1. an SnS-type monolayer of SiGeSeTe (Si and Se above, Ge and Te below), uniform polarization reversal at fixed lattice, s is the path length over all atoms: r2SCAN+rVV10 (remark: not checked against measurements; the gap closes away from the polar form, so it's sensitive to the k-mesh) ΔE at s = 0.19 Å relative to the starting configuration 75.0 meV per 4-atom cell, ΔE at s = 0.43 Å relative to the starting configuration 257.2 meV per 4-atom cell, ΔE at s = 0.61 Å relative to the starting configuration 326.3 meV per 4-atom cell, ΔE at s = 0.83 Å relative to the starting configuration 451.0 meV per 4-atom cell, ΔE at s = 1.04 Å relative to the starting configuration 513.9 meV per 4-atom cell, ΔE at s = 1.24 Å relative to the starting configuration 420.7 meV per 4-atom cell